Calculated properties

Within DFT-r2SCAN, a substitutional arsenic impurity at the nitrogen site (As_N) in orthorhombic tantalum(V) nitride (8f site, 4-fold Ta coordination, ⟨d⟩ = 2.12 Å) (remark: this charge state isn't settled) is found to have a r_min(As–N), charge state q = +6 of 1.87 Å, a distance of the As atom from the lattice site, charge +6 of 2.44 Å, a r_min(As–N), charge state q = +5 of 1.87 Å, a distance of the As atom from the lattice site, charge +5 of 2.20 Å, a r_min(As–N), charge state q = +4 of 1.91 Å and a distance of the As atom from the lattice site, charge +4 of 2.12 Å.
Arsenic at an interstitial site (As_i) in alpha-silicon nitride was studied in DFT-r2SCAN, where its r_min(As–N), charge state q = +3 equals 2.00 Å, its r_min(As–N), charge state q = +2 equals 1.98 Å, its r_min(As–N), charge state q = +1 equals 2.00 Å, its r_min(As–N), charge state q = 0 equals 2.01 Å, its r_min(As–N), charge state q = -1 equals 2.03 Å and its r_min(As–Si), charge state q = -2 equals 2.54 Å.
Arsenic at an interstitial site (As_i) in ordered In0.125Al0.875N (Cm) (ordered phase of the alloy) was studied in DD-RSH-CAM, where its r_min(As–N), charge state q = +3 equals 1.85 Å, its r_min(As–N), charge state q = +1 equals 1.72 Å, its r_min(As–N), charge state q = 0 equals 1.78 Å and its r_min(As–N), charge state q = -1 equals 1.85 Å.
Within DFT-HSE06, a substitutional arsenic impurity at the oxygen site (As_O) in disilicon dinitride oxide (Si2ON2) (Cmc21) is found to have a r_min(As–N), charge state q = +3 of 2.09 Å, a distance of the As atom from the lattice site, charge +3 of 2.06 Å, a r_min(As–N), charge state q = +2 of 2.19 Å, a distance of the As atom from the lattice site, charge +2 of 1.31 Å, a r_min(As–Si), charge state q = +1 of 2.22 Å and a distance of the As atom from the lattice site, charge +1 of 1.11 Å.